Simulation summary

formula	symmetry	theory	enthalpy of formation [eV/atom]
monoclinic RhClIBr	C2	r2SCAN+D3(BJ)	-0.76
Ba3Zn2	P-3m1	PBEsol	-0.06
KRb3Mg4Bi4	I4mm	r²SCAN	-0.62
YCuSe2	P3m1	PBEsol	-1.23
orthorhombic B3PAsSb	Imm2	PBEsol	0.06
tetragonal ordered Ba0.8Sr0.2O	I4/m	PBEsol	-2.63
BaInSnH	P3m1	r²SCAN	-0.59
monoclinic Sr5MgSe6	C2/m	PBEsol	-1.90